the francium thallium chloride FrTl5Cl6 (space group C2/m, #12) was studied in r2SCAN+rVV10, where its mean electron mass equals 0.64 m_e.

Within r2SCAN+rVV10, magnesium bromide (space group P-3m1, #164) is found to have a mean electron mass of 0.30 m_e.

the iron indium neptunium oxide FeInNpO6 (space group P42nm, #102) was studied in r2SCAN+U, where its mean electron mass equals 2.70 m_e.

PbFCl-type strontium fluorobromide was studied in r2SCAN meta-GGA, where its mean electron mass equals 0.52 m_e.

C2PN3Cl4 (space group Cmcm, #63) was studied in r2SCAN+rVV10, where its mean electron mass equals 6.00 m_e.

Mg2SeBr2 (space group P-3m1) was studied in r2SCAN+rVV10, where its mean electron mass equals 0.43 m_e.

Ni2ScSbO6 (space group R3, #146) was studied in r2SCAN+U, where its mean electron mass equals 0.50 m_e.

Within r2SCAN+rVV10, the barium mercury sulfide Ba2HgS5 (space group Pnma, #62) is found to have a mean electron mass of 0.98 m_e.